DFT results

r2SCAN+rVV10 predicts that the band of the Hf-N stretch of N bonded to two C and Hf (mixed with the skeletal bend at N bonded to two C and Hf; the lower in wavenumber of 2 such; one mode per cell) at the reacting site before the step O-Hf(C5H5)(NMe2)2* → O-HfH(C5H5)(NMe2)* + MeN=CH2 (earlier: HfCp(NMe2)3 binds at O-H and loses NMe2 as HNMe2) on SiO2(101) (α-cristobalite, 4.9 single silanols/nm²) (slab model with a cell area of 1.6 nm²) has a mean length of the stretching bonds of 2.104 Å, a Cartesian force constant between the bond's two atoms (along the bond) of 12.1 eV/Å² and a share of the named motion in the band of 38 %.